r2SCAN meta-GGA predicts that a (010) slab of B-type Dy2O3 (Dy2O3 termination above Dy2O3, from the bulk band edges) (remark: 4f levels left out) has an electron affinity of 0.44 eV.

r2SCAN meta-GGA predicts that a (110) slab of tolovkite (IrSbS) (P213) (S termination above Ir, from the bulk band edges) has an electron affinity of 3.72 eV.

r2SCAN meta-GGA gives the (101) surface of Ba2Gd(BO3)2Cl (P21/m) (ending in Cl over 2 O, from the bulk band edges) an electron affinity of 1.43 eV.

r2SCAN+U predicts that the (111) surface of K2MnF6 (Fm-3m) (ending in K over 3 F, from the bulk band edges) has an electron affinity of 4.17 eV.

HSE06 hybrid DFT gives a (100) slab of monoclinic Gd5V2O12 (C2) (2 Gd termination above 4 O, from the bulk band edges) an electron affinity of 1.19 eV.

HSE06 hybrid DFT gives the (103) surface of Mg2NiO3 (Immm) (ending in Mg2NiO3 over Mg2NiO3, from the bulk band edges) an electron affinity of 0.35 eV.

r2SCAN+U predicts that the (010) surface of DyMn2O5 (Pbam) (ending in Mn over O, from the bulk band edges) (remark: 4f levels left out) has an electron affinity of 3.98 eV.

HSE06 hybrid DFT predicts that the (101) surface of Sr2GaNbO6 (I4/m) (ending in half a plane of Ga over O, from the bulk band edges) has an electron affinity of 0.84 eV.

r2SCAN meta-GGA predicts that a (10-1) slab of monoclinic CaPb2UO6 (P21/c) (O termination above O, from the bulk band edges) has an electron affinity of 3.76 eV.

HSE06 hybrid DFT predicts that the (100) surface of Cs2Zn(N3)4 (Pca21) (ending in half a plane of N over N, from the bulk band edges) has an electron affinity of 1.17 eV.

HSE06 hybrid DFT gives a (110) slab of cubic Ba2SmNbO6 (Fm-3m) (2 O termination above Ba2SmNbO2, from the bulk band edges) (remark: 4f levels left out) an electron affinity of 2.03 eV.

r2SCAN meta-GGA predicts that a (010) slab of orthorhombic NaIO2F2 (Cmcm) (2 O termination above IF2, from the bulk band edges) has an electron affinity of 3.31 eV.

HSE06 hybrid DFT predicts that the (010) surface of MgZn7O8 (Cm) (ending in MgZn3O4 over Zn4O4, from the bulk band edges) has an electron affinity of 3.92 eV.

r2SCAN+rVV10 gives a (010) slab of orthorhombic CsSeCN (Pnma) (CsSeCN termination above CsSeCN, from the bulk band edges) an electron affinity of 1.08 eV.

r2SCAN+U predicts that a (111) slab of orthorhombic V2O3 (Iba2) (3 O termination above 2 O, from the bulk band edges) has an electron affinity of 3.87 eV.

HSE06 hybrid DFT gives a (010) slab of monoclinic Ba2ErCl7 (P21/c) (Ba termination above Cl and Cl, from the bulk band edges) (remark: 4f levels left out) an electron affinity of 0.74 eV.

HSE06 hybrid DFT predicts that the (100) surface of Ag2VO2(PO4) (C2/m) (ending in O over O, from the bulk band edges) has an electron affinity of 4.92 eV.

HSE06 hybrid DFT predicts that a (101) slab of tetragonal YBi(AsO4)2 (I-4m2) (Bi termination above 2 O, from the bulk band edges) has an electron affinity of 1.77 eV.

r2SCAN+rVV10 gives a (100) slab of orthorhombic Ba3P4 (Fdd2) (P termination above P and Ba, from the bulk band edges) an electron affinity of 2.30 eV.

r2SCAN+rVV10 predicts that a (1-10) slab of triclinic C12H10Dy2O16 (P-1) (HO termination above H and H, from the bulk band edges) (remark: 4f levels left out) has an electron affinity of 3.79 eV.

r2SCAN meta-GGA predicts that a (103) slab of tetragonal Ca2YW2O8(AsO4) (I41/a) (Ca2YO2 termination above O, from the bulk band edges) has an electron affinity of 2.03 eV.

HSE06 hybrid DFT gives the (10-14) surface of Sr2NBr (R-3m) (ending in Sr over NBr, from the bulk band edges) an electron affinity of 0.78 eV.

HSE06 hybrid DFT predicts that a (11-20) slab of rhombohedral CuCrO2 (R-3m) (CuCrO2 termination above CuCrO2, from the bulk band edges) has an electron affinity of 2.02 eV.

r2SCAN meta-GGA predicts that the (103) surface of stannite Cu2MnSnSe4 (I-42m) (ending in Cu over Se and Sn, from the bulk band edges) has an electron affinity of 5.08 eV.